* YHO [Pnma]: r2SCAN+D4 volumetric mass density 4.73 g/cm^3, decomposition energy (negative if stable) -26 meV/atom
* ReO3-type scandium(III) fluoride: r2SCAN+rVV10 volumetric mass density 2.60 g/cm^3, decomposition energy (negative if stable) 9 meV/atom, crystal binding energy relative to isolated atoms 5.99 eV per atom [observed: density 2.5 g/cm³, cohesive energy 5.86 eV per atom (heats of formation)]